Simulation summary

Compound, Space group, Functional, Remark, Formation energy from the elements [eV atom⁻¹]
AgO5SSc, #15, DFT (PBEsol), -, -1.84
Sr2PdAgP2, P-6m2, DFT (r2SCAN), -, -1.00
Cd3HgS3Te, #8, DFT (r2SCAN), -, -0.60
FeGeRuTi, #216, hybrid DFT (HSE06), -, -0.52
MgPb3S4, #38, DFT (LDA), -, -0.75
C2LaNSc2, #164, DFT (r2SCAN), -, -0.55
Cu3GaS4, #121, DFT (PBEsol), -, -0.44
CuIrRhW, #119, hybrid DFT (HSE06), -, -0.22
O2S, #40, RPA@r²SCAN, doubtful: it includes the strain energy of another functional's geometry, -0.92
Cd3Zn2SeSTe3, Cm, r²SCAN+rVV10, -, -0.60
AgK3O2Rb2Te, #25, DFT (r2SCAN), -, -1.13
BiIn2Te, #166, hybrid DFT (HSE06), -, -0.15
Mg2CdZnSe2S2, Amm2, hybrid DFT (HSE06), -, -1.13
Ga2HfN2Nb3, #156, SevenNet-0 (machine-learned potential), -, -0.85
Cd6S5Se, #164, hybrid DFT (HSE06), -, -0.64
GaLa2Se, #166, DFT (LDA), -, -1.19
Au3Cu3In2Pd3Sn, #2, hybrid DFT (HSE06), -, -0.35
BaCaS8W2, #82, AM05, doubtful: it includes the strain energy of another functional's geometry, -0.83
Al2BGaSb4, #38, PET-OMAD-S (machine-learned potential), -, 0.11
RuWO4, I41md, SOGGA, -, -1.63
GeSbSe3, #148, MACE-MPA-0+D3(BJ) (machine-learned potential), -, -0.26
AlAs3Ga3N, #160, DFT (r2SCAN), -, -0.34
Br4CsHfI2Rb, #8, DFT (PBEsol), -, -1.68
Ti4PdAg3, P4/mmm, hybrid DFT (HSE06), doubtful: it includes the strain energy of another functional's geometry, 0.02
BeCdSe4Zn2, #111, DFT (PBEsol), -, -0.64
BeCd2HgS4, #160, DFT (PBEsol), -, -0.54
Cu2In2SSe4Zn, #8, DFT (PBEsol), -, -0.47
AlMoRu2, #123, r²SCAN+rVV10, doubtful: it includes the strain energy of another functional's geometry, -0.40
Al2CuRu, #225, PET-OMat-S (machine-learned potential), -, -0.44
BRh2RuSc, #123, hybrid DFT (HSE06), doubtful: it includes the strain energy of another functional's geometry, -0.81
CdLiRbSe2, #119, DFT (r2SCAN), -, -1.22
CaInN, P4/nmm, PET-OMAD-S (machine-learned potential), -, -0.62